| Compound | Symmetry | Case | Theory | Result |
|---|---|---|---|---|
| CVMo | P3m1 | 1 + 1 superlattice | PET-MAD-S 1.6 (machine-learned potential) | shear modulus (Hill average) 121.7 GPa; Young's modulus (Hill average) 311.0 GPa; highest zone-centre vibration of the computed cell 658.9 cm⁻¹; Poisson's ratio (Hill average) 0.278; longitudinal speed of sound in a polycrystal 7.234 km/s; transverse speed of sound in a polycrystal 4.013 km/s |
| ordered Ta0.5Nb0.5Ir3 | #164 | 2 + 2 superlattice | PET-OMat-S (machine-learned potential) | shear modulus (Hill average) 168.9 GPa; Young's modulus (Hill average) 428.9 GPa; Poisson's ratio (Hill average) 0.270; longitudinal speed of sound in a polycrystal 5.234 km/s; transverse speed of sound in a polycrystal 2.938 km/s; elastic Debye temperature 393.5 K |
| Ba2H2O2BrCl | #156 | 1 + 1 superlattice | MACE-MPA-0 (machine-learned potential) | shear modulus (Hill average) 9.44 GPa; Young's modulus (Hill average) 25.57 GPa; highest zone-centre vibration of the computed cell 3631 cm⁻¹; Poisson's ratio (Hill average) 0.355; longitudinal speed of sound in a polycrystal 3.373 km/s; transverse speed of sound in a polycrystal 1.600 km/s |
| MgCa2Ba | #99 | - | MACE-MPA-0 (machine-learned potential) | shear modulus (Hill average) 8.98 GPa; Young's modulus (Hill average) 22.86 GPa; elastic constant C11 26.29 GPa; elastic constant C12 10.08 GPa; elastic constant C13 14.80 GPa; elastic constant C33 19.05 GPa |
| CuMoNbTi | #47 | 1 + 1 superlattice | PET-OMat-S (machine-learned potential) | shear modulus (Hill average) 57.19 GPa; Young's modulus (Hill average) 153.3 GPa; Poisson's ratio (Hill average) 0.341; longitudinal speed of sound in a polycrystal 5.452 km/s; transverse speed of sound in a polycrystal 2.681 km/s; elastic Debye temperature 358.2 K |
| SrAuSi | P-6m2 | - | SevenNet-l3i5 (machine-learned potential) | shear modulus (Hill average) 21.12 GPa; Young's modulus (Hill average) 56.65 GPa; elastic constant C11 108.6 GPa; elastic constant C12 68.84 GPa; elastic constant C13 38.94 GPa; elastic constant C33 63.42 GPa |
| PtPdMo | #65 | 1 + 1 superlattice | SevenNet-l3i5 (machine-learned potential) | shear modulus (Hill average) 59.15 GPa; Young's modulus (Hill average) 162.8 GPa; Poisson's ratio (Hill average) 0.376; longitudinal speed of sound in a polycrystal 4.564 km/s; transverse speed of sound in a polycrystal 2.036 km/s; elastic Debye temperature 274.8 K |
| NiCoMo2 | #139 | - | PBEsol | shear modulus (Hill average) 119.6 GPa; Young's modulus (Hill average) 312.3 GPa; elastic constant C11 347.5 GPa; elastic constant C12 254.0 GPa; elastic constant C13 205.3 GPa; elastic constant C33 392.3 GPa |